First-principles data

rev-vdW-DF2 predicts that YZr5C2N in P3m1 has a formation energy of -0.86 eV/atom. the learned potential PET-MAD, at its own relaxed structure and not DFT's gives La2Cu2BeGa3 in Amm2 a volume after relaxation with a machine learning potential of 19.46 A^3/atom, a MLIP formation energy (MLIP-relaxed structures) of -0.447 eV/atom and an energy relative to competing phases from a machine-learning potential at its own optimized geometries of 76 meV per atom.